Computed values

crystal; symmetry; case; theory; remark; work function [eV]
RuFeIr3; C2/m; (100) surface, 9.7 Å film; DFT-LDA; -; 4.85
TiWCr₂N₂(110); P4mm; 6.2 Å thin film; DFT (r2SCAN); -; 3.96
Mn2B; I4/mcm; (100) surface, 5.0 Å film; DFT (r2SCAN); doubtful; 3.47
Ag2CuAl2; R-3m; (10-11) surface, 9.9 Å film; DFT (r2SCAN); -; 4.12
Fe₇Si(100); I4/mmm; 5.9 Å thin film; HISS; doubtful: the cells may be in different spin or electronic states, so their differences needn't come from the stated change; 4.58
LaRhGe(110); I4₁md; 7.6 Å thin film; DFT (r2SCAN); -; 3.47
Zr₄Zn₃Al(110); P4/mmm; 4.3 Å thin film; DFT (r2SCAN); -; 3.56
SrNiSi₂(11-20); R3m; 3.9 Å thin film; DFT (r2SCAN); -; 3.44
Pt₃Cu₂In(010); Cmmm; 6.0 Å thin film; r²SCAN+SOC; -; 4.86
VMn₃Te₈; -; atomically thin sheet; DFT (PBEsol); -; 4.63
TiRh8; -; (110) film, about 11 Å thick ({100} on the underlying cubic axes), with Pt for the outermost Rh; N12; -; 4.94
ZrS; P4/nmm; (100) surface, 16.1 Å film; hybrid DFT (HSE06); -; 3.26
RhCoNiAl₃(11-20); P3m1; 6.1 Å thin film; optB88-vdW; -; 4.78
TaPt; -; (110) film, about 9 Å thick ({11-22} on the underlying hexagonal axes); HSE12; -; 4.45
Hf₂PSe(11-20); R3m; 3.6 Å thin film; DFT (PBEsol); -; 4.12
Sr₆Zn₅Al(010); Cmmm; 16.2 Å thin film; hybrid DFT (HSE06); -; 2.77
ZrNb2C2; Immm; (100) surface, 8.1 Å film; BEEF-vdW; -; 3.66
VNi(001); P4/nmm; 10.8 Å thin film; DFT (r2SCAN); -; 3.77
IrNiCuAl; -; (110) film, about 8 Å thick, with Ga for the outermost Al; DFT (PBEsol); -; 4.98
SrPtGa₃(100); Cmcm; 9.4 Å thin film; DFT (PBEsol); -; 3.91
Pd₈Cu₂In(100); C2/m; 6.6 Å thin film; r²SCAN+SOC; -; 4.77
gamma-CuTi-type TiAg(101); -; 10.8 Å thin film; DFT-LDA; -; 4.11
YScGe₂(110); Pmc2₁; 9.4 Å thin film; r²SCAN+SOC; -; 3.00
CrIr₂Pd(11-20); R-3m; 6.7 Å thin film; DFT (PBEsol); -; 4.66
Ti₄N₃(100); I4/mmm; 6.3 Å thin film; DFT (r2SCAN); -; 2.87
SrPdNiAl5; Imm2; (010) surface, 10.8 Å film; r²SCAN+rVV10; -; 3.99
LaRu₂GeN(100); Cmcm; 5.9 Å thin film; EV93; -; 3.36
NbV2Mo; P4/mmm; (110) surface, 4.3 Å film; HSE12; -; 4.52
CaFe₂Si₂(101); I4/mmm; 10.8 Å thin film; hybrid DFT (HSE06); -; 4.51
VMo₄(001); C2/m; 5.3 Å thin film; hybrid DFT (HSE06); -; 3.74
Sc₅Bi₄Se; -; film with its surfaces parallel to the (001) planes, ~15 Å thick, indexed on the ordered crystal's axes, outermost Bi replaced by In; DFT-LDA; -; 4.53
AlGeTe₃; -; Ga_Ge center in a sheet, sublattice concentration 1/4; DFT (r2SCAN); -; 5.29